Computed values

Compound  Symmetry  Functional  Result  measured
La2Ir2In  #127  r²SCAN  formation energy -0.71 eV/atom  -
NaCrH4  #15  r²SCAN  net magnetization 0.00 μB/atom  -
FePO4  #3  r²SCAN  formation energy -2.08 eV/atom  FePO4 (phase not stated): formation enthalpy -1297.5 kJ/mol (298 K)
KCoO3  Pm-3m  r²SCAN  formation energy -0.99 eV/atom  -
SrTh4O9  #82  r²SCAN  formation energy -3.94 eV/atom  -
Cu2GaBS4  I-4  r²SCAN  density 4.29 g/cm³; E_compound − E_competing phases 9 meV/atom; cohesion energy 4.15 eV/atom  -
FeCo6Cu  #166  r²SCAN  density 8.82 g/cm³; cohesion energy 4.58 eV/atom; density of states at the Fermi level 0.813 per eV per atom  -
Lu2B3  #166  r²SCAN  formation energy -0.67 eV/atom  -